LiNb8O14 (space group Pbam) / r2SCAN / atomic volume 12 Å³/atom
Gd2SbI2 (space group #164) / HSE06 / computed energy band gap 0.0 eV
Ba3Sc2O5I2 (space group I4/mmm) / r2SCAN+rVV10 / mean Bader charge on barium atoms 1.50 e / mean Bader charge on scandium atoms 2.03 e / mean Bader charge on oxygen atoms -1.42 e / mean Bader charge on iodine atoms -0.73 e
Cm2SiO4(CO3) (space group P-1) / r2SCAN / Cm 6d electron count per atom (filled states) 1.1 / occupied Cm 6d band center relative to the VBM -3.64 eV / Cm 5f electron count per atom (filled states) 7.1 / occupied Cm 5f band center relative to the VBM -0.73 eV / Si 3p electron count per atom (filled states) 0.9 / mean energy of the filled silicon 3p states measured from the valence band edge -4.34 eV
TiNbInC (space group #187) / r2SCAN / Ti 3d electron count per atom (filled states) 2.8 / EF-referenced center of mass of the occupied Ti 3d partial DOS -2.49 eV / Nb 4d electron count per atom (filled states) 4.1 / EF-referenced center of mass of the occupied Nb 4d partial DOS -2.88 eV / In 5s electron count per atom (filled states) 1.1 / EF-referenced center of mass of the occupied In 5s partial DOS -5.74 eV
NaBaPS4 (space group #11) / r2SCAN+rVV10 / atomic volume 26 Å³/atom
Au2PtIn (space group I-4m2) / r2SCAN / total DOS at the Fermi energy calculated with SOC 0.31 per eV per atom
CaRh2Sb2 (space group #129) / r2SCAN / g(EF) 0.51 per eV per atom
PrP3O9 (space group C2221) / r2SCAN / elastic stiffness C11 174 GPa / elastic stiffness C12 67.6 GPa / elastic stiffness C13 29.5 GPa / elastic stiffness C22 156 GPa / elastic stiffness C23 12.5 GPa / elastic stiffness C33 131 GPa
Zn7V3O12(SO4)(OH)3 (space group P63mc) / r2SCAN / energy separation ΔE to the next valence band 0.03 eV
MnRu5Ga6 (space group Immm) / r2SCAN / mean Bader charge on manganese atoms 0.60 e / mean Bader charge on ruthenium atoms -0.68 e / mean Bader charge on gallium atoms 0.46 e
SrTaIr (space group #129) / r2SCAN / enthalpy of formation -0.4 eV atom⁻¹
BiRh3O6 (space group Cmmm) / r2SCAN / ratio of absorption cross-section to particle volume for a small sphere suspended in water at wavelengths of 400 to 700 nm 14 μm²/μm³ / ratio of absorption cross-section to particle volume for a small sphere suspended in water at wavelengths of 700 to 1350 nm 11 μm²/μm³
LiBSe2 (space group #122) / r2SCAN with spin–orbit coupling / r2SCAN band gap with spin-orbit coupling 2.38 eV
Ti6Mn5Ga (space group #71) / r2SCAN / resistivity–mean free path product along the worst axis 16.2 ×10⁻¹⁶ Ω m² / spin polarization of the current 21 %
K2NaGdCl6 (space group #225) / HSE06 / computed min. direct gap 6.19 eV
RbCeMgCl6 (space group #163) / r2SCAN+U / magnetisation μ0M 0.039 T
Ru2Sb3Te (space group Pm) / r2SCAN / elastic stiffness C46 0.3 GPa
RbCuZnSe2 (space group #67) / r2SCAN+rVV10 / Cu quadrupolar coupling constant CQ (absolute value) 52.5 MHz / highest ν_NQR(Cu) 26.8 MHz / Vzz(Zn) 1.26 ×10²¹ V/m² / Zn quadrupolar asymmetry parameter ηQ 0.81 / Zn quadrupolar coupling constant CQ (absolute value) 3.73 MHz / highest ν_NQR(Zn) 1.02 MHz
HfFeCoSn (space group F-43m) / r2SCAN / imaginary part of the interband dielectric function at 3 eV 17 / imaginary part of the interband dielectric function at 5 eV 12
Zr2CoZn3 (space group #166) / r2SCAN / imaginary part of the interband dielectric function at 3 eV 13 / imaginary part of the interband dielectric function at 5 eV 6.5
Li2AgPuCl8 (space group P-1) / HSE06 / computed energy band gap 1.5 eV
TlMgFeCl5 (space group #15) / r2SCAN+U+rVV10 / atomic volume 26 Å³/atom
TlCoCl4 (space group P-1) / r2SCAN+U+rVV10 / computed energy band gap 0.9 eV